First-principles data

HN(CH3)2 on Al/Ru-terminated RuAl(110) by r²SCAN+rVV10//rev-vdW-DF2 (remark: the same calculation in rev-vdW-DF2 missed its lab check on binding energies; the slab's lower magnetic state isn't used) => harmonic Gibbs free energy of adsorption at 10 Pa and 200 °C -0.12 eV, harmonic Gibbs free energy of adsorption at 10 Pa and 300 °C 0.14 eV, harmonic Gibbs free energy of adsorption at 10 Pa and 400 °C 0.39 eV
CH3CHO adsorbed on Ir(100) by optB88-vdW//rev-vdW-DF2 (remark: the same calculation in rev-vdW-DF2 missed its lab check on binding energies; some starts fell apart, so it may be short-lived) => harmonic Gibbs free energy of adsorption at 10 Pa and 200 °C 0.17 eV, harmonic Gibbs free energy of adsorption at 10 Pa and 300 °C 0.44 eV, harmonic Gibbs free energy of adsorption at 10 Pa and 400 °C 0.70 eV
adsorbed CH3Cl on the Al-terminated ZrAl3(110) slab in the D0₂₃ structure by optB88-vdW//rev-vdW-DF2 (remark: the same calculation in rev-vdW-DF2 missed its lab check on binding energies) => harmonic Gibbs free energy of adsorption at 10 Pa and 200 °C 0.62 eV, harmonic Gibbs free energy of adsorption at 10 Pa and 300 °C 0.82 eV, harmonic Gibbs free energy of adsorption at 10 Pa and 400 °C 1.02 eV
Al(Me-amd)Cl2 on the Al-terminated NiAl(100) surface, Me-amd: N,N'-dimethylacetamidinate by RPBE//rev-vdW-DF2 (remark: the same calculation in rev-vdW-DF2 missed its lab check on binding energies) => harmonic Gibbs free energy of adsorption at 10 Pa and 200 °C 0.20 eV, harmonic Gibbs free energy of adsorption at 10 Pa and 300 °C 0.56 eV, harmonic Gibbs free energy of adsorption at 10 Pa and 400 °C 0.92 eV
Pt(111) with adsorbed Al(CH3)3 by optB88-vdW//rev-vdW-DF2 (remark: the same calculation in rev-vdW-DF2 missed its lab check on binding energies; a bond is so stretched that an adsorbate may be little more than its pieces) => harmonic Gibbs free energy of adsorption at 10 Pa and 200 °C -1.19 eV, harmonic Gibbs free energy of adsorption at 10 Pa and 300 °C -0.90 eV, harmonic Gibbs free energy of adsorption at 10 Pa and 400 °C -0.61 eV
AlClI2 on Al/Cu-terminated θ-CuAl2(101) by r²SCAN+rVV10//rev-vdW-DF2 (remark: the same calculation in rev-vdW-DF2 missed its lab check on binding energies; some starts fell apart, so it may be short-lived) => harmonic Gibbs free energy of adsorption at 10 Pa and 200 °C -0.79 eV, harmonic Gibbs free energy of adsorption at 10 Pa and 300 °C -0.52 eV, harmonic Gibbs free energy of adsorption at 10 Pa and 400 °C -0.27 eV
AlI on the (001) face of Al/Cu-terminated η2-CuAl in the b < c < a setting by r²SCAN+rVV10//rev-vdW-DF2 (remark: the same calculation in rev-vdW-DF2 missed its lab check on binding energies) => harmonic Gibbs free energy of adsorption at 10 Pa and 200 °C -1.14 eV, harmonic Gibbs free energy of adsorption at 10 Pa and 300 °C -0.90 eV, harmonic Gibbs free energy of adsorption at 10 Pa and 400 °C -0.66 eV
CH3C(CH3)NCHCH2 adsorbed on the (10-11) facet of Ni2Al3 with Al as the terminating layer by optB88-vdW//rev-vdW-DF2 (remark: the same calculation in rev-vdW-DF2 missed its lab check on binding energies) => harmonic Gibbs free energy of adsorption at 10 Pa and 200 °C -1.38 eV, harmonic Gibbs free energy of adsorption at 10 Pa and 300 °C -1.06 eV, harmonic Gibbs free energy of adsorption at 10 Pa and 400 °C -0.73 eV